Computed values

crystal & space group & system & method & result \\
\hline
Ga$_2$Sc$_4$O & I4/mmm & temperature: 300, grain: 20 & PBEsol & four-phonon scattering fraction for heat-carrying phonons at 300 K (BTE, PBEsol) 13.4 %; phonon mean free path at 50% cumulative lattice thermal conductivity at 300 K (BTE, PBEsol) 18.6 nm \\
Ce$_4$NaS$_5$ & I4/m & temperature: 300 & PBEsol & four-phonon scattering fraction for heat-carrying phonons at 300 K (BTE, PBEsol) 14.6 %; phonon mean free path at 50% cumulative lattice thermal conductivity at 300 K (BTE, PBEsol) 217.8 nm \\
Li4NpO5 & I4/m & temperature: 300 & PBEsol & four-phonon scattering fraction for heat-carrying phonons at 300 K (BTE, PBEsol) 10.0 %; phonon mean free path at 50% cumulative lattice thermal conductivity at 300 K (BTE, PBEsol) 23.1 nm \\
Al$_5$Sc$_3$O$_{12}$ & Ia$\bar{3}$d & temperature: 300 & PBEsol & four-phonon scattering fraction for heat-carrying phonons at 300 K (BTE, PBEsol) 6.0 % \\